First-principles data

Si3N4 on the polar faces of Al0.25Ga0.75N, N dangling bond (backed by two Al and one Ga) (charge 0; spin moment 1 μB; 1.0 Å into the Al0.25Ga0.75N from the interface at the N face (000-1) of Al0.25Ga0.75N; nearest its centre are N at 0.0 Å, Al at 1.9 Å and Al at 1.9 Å) in a stack
functional: PBEsol on HSE06 geometries
remark: atoms' shifts narrowly missed their lab check; one small model of the interface
N 1s ΔBE due to the defect (initial state, single atom, r = 0.0 Å from the defect centre): -0.31 eV
defect-induced Al 2p core-level binding energy shift (initial-state approximation, mean of 2 atoms at 1.9 Å from the defect centre): -0.29 eV
Ga 2p ΔBE due to the defect (initial state, single atom, r = 1.9 Å from the defect centre): -0.29 eV
N 1s ΔBE due to the defect (initial state, single atom, r = 2.9 Å from the defect centre): -0.10 eV
Ga 2p ΔBE due to the defect (initial state, single atom, r = 2.9 Å from the defect centre): -0.12 eV
defect-induced N 1s core-level binding energy shift (initial-state approximation, mean of 2 atoms at 3.0 Å from the defect centre): -0.14 eV

GaN(0001) with an overlayer of Al2O3, O vacancy with added 2 H (charge 0; 0.7 Å into the amorphous Al2O3 from the interface at the Ga face (0001) of GaN; nearest its centre are H at 0.9 Å, H at 1.4 Å and Ga at 1.6 Å) in a stack
functional: PBEsol on HSE06 geometries
remark: atoms' shifts narrowly missed their lab check; one small model of the interface; the glass has partly ordered
N 1s ΔBE due to the defect (initial state, single atom, r = 3.9 Å from the defect centre): -0.05 eV